| Crystal | Symmetry | System | Theory | Remark | Result |
|---|---|---|---|---|---|
| Ga5P4Sb | No. 44 | +0.5% biaxial strain in the (100) plane | mBEEF | - | mean in-plane stress, positive in tension 0.878 GPa |
| HgZn3Se4 | P-43m | on the lattice of HgZn3S4 | HSE | - | calculated smallest direct gap 2.095 eV |
| Hg7STe6 | No. 166 | - | TASK | doubtful | density of states within about 0.4 eV of the Fermi level 0.437 states/eV per atom |
| Pt2CuIn | No. 123 | - | MS1 | - | volume 15.1 Å³/atom |